DFT results

Task: estimate the B2GP-PLYP-D3(BJ)//ωB97X-D3(BJ) result for electron-impact dissociative attachment of TiO(OH) gas forming Ti(OH) and O⁻ (remark: not checked against measurements; a ground state's spin is unsure).
Answer: thermochemical threshold energy at 0 K 5.69 eV

Q: What does B2GP-PLYP-D3(BJ)//ωB97X-D3(BJ) give for the ZrO⁻ + H dissociation channel of electron attachment to an isolated Zr(O)H molecule (remark: not checked against measurements)?
A: The thermochemical threshold energy at 0 K is 1.63 eV.

Task: estimate the ωB97M-V//ωB97X-D3(BJ) result for Br-atom loss on electron ionization of gaseous ZnBrI (products: ZnI⁺ + Br + 2 e⁻) (remark: not checked against measurements).
Answer: thermochemical threshold energy at 0 K 12.02 eV

Task: estimate the PBE0-D3(BJ)//ωB97X-D3(BJ) result for the gas-phase dissociative ionization e⁻ + SeMe(CF3) → Se(CF3) + CH3⁺ + 2 e⁻ (remark: not checked against measurements).
Answer: thermochemical threshold energy at 0 K 12.78 eV